[r2SCAN] Al3 Pd2 [P3̄m1], cleavage on the (10-10) plane, Strukturbericht D5₁₃, cleavage between adjacent atomic layers 1.22 Å apart (Al termination vs. mixed Pd–Al termination): density of broken bonds = 46.0 per nm², longitudinal elastic stiffness along the plane's normal = 238 GPa
[r2SCAN] Zr [P6₃/mmc], cleavage on the (11-20) plane, split where the atomic layer spacing is 1.62 Å: density of broken bonds = 41.4 per nm², longitudinal elastic stiffness along the plane's normal = 153 GPa
[r2SCAN] MoC [P-6m2], cleavage on the (11-20) plane, WC-type structure, cut between atomic planes 1.46 Å apart, with Mo and C outermost on both sides: density of broken bonds = 28.1 per nm², longitudinal elastic stiffness along the plane's normal = 651 GPa